Calculated properties

## Q³ α-cristobalite SiO2(101) surface (4.9 SiOH nm⁻²), band of the Si-O stretch of OH bonded to Si (mixed with the bend of OH bonded to Si; motion of the slab's own bonds; the 2nd highest in wavenumber of 3 such; one mode per cell) at the reacting site after the step O-HfBr3* + H → O-HfBr2* + HBr (earlier: HfBr4 binds at O-H and loses Br as HBr), supercell cross-section 1.6 nm²
r²SCAN+rVV10 results
remark: such values missed their lab check in r2SCAN+rVV10; the product may have lower forms
harmonic wavenumber: 923 cm-1